First-principles data

formula & space group & case & theory & electronic DOS in a window of about ±0.2 eV centered on the Fermi energy [states/eV per atom] \\
\hline
C16 NiZr$_2$ & I4/mcm & +2% isotropic strain within the (001) plane & PBEsol & 1.167 \\